r2SCAN+rVV10 run on orthorhombic barium iodide finished: density = 5.19 g/cm^3, E_compound − E_competing phases = -304 meV/atom, E_coh = 3.81 eV per atom [observed: density = 5.15 g/cm³ (orthorhombic, 298 K), cohesive energy = 236.3 kcal/mol]
r2SCAN+rVV10 run on BeHCl (space group Cmc21) finished: density = 1.78 g/cm^3, E_compound − E_competing phases = 0 meV/atom, E_coh = 3.41 eV per atom
PBE run on HfSn(PO4)2 (space group C2, monoclinic), NSP calculation finished: density = 4.10 g/cm^3, E_coh = 5.89 eV per atom
r2SCAN run on SrCu2O2 (space group I41/amd, tetragonal) finished: density = 5.61 g/cm^3, E_compound − E_competing phases = 29 meV/atom, E_coh = 4.58 eV per atom [observed: density = 5.51 g/cm³ (single crystal, direct density measurement)]
r2SCAN run on Ni2Pd2Be (space group I4/mmm, tetragonal) finished: density = 9.61 g/cm^3, E_compound − E_competing phases = 72 meV/atom, E_coh = 4.49 eV per atom, total DOS at the Fermi energy = 0.55 per eV per atom
PBE run on Zr2Co (space group I4/mcm, tetragonal) finished: density = 7.25 g/cm^3, E_compound − E_competing phases = -9 meV/atom, E_coh = 6.07 eV per atom, total DOS at the Fermi energy = 1.34 per eV per atom
r2SCAN run on TaNiSi (space group P-62m, hexagonal) finished: density = 11.12 g/cm^3, E_compound − E_competing phases = 103 meV/atom, E_coh = 6.37 eV per atom, total DOS at the Fermi energy = 0.72 per eV per atom
r2SCAN+U run on Ni3O4 (space group C2/m, monoclinic) finished: density = 5.79 g/cm^3, total DOS at the Fermi energy = 0.193 per eV per atom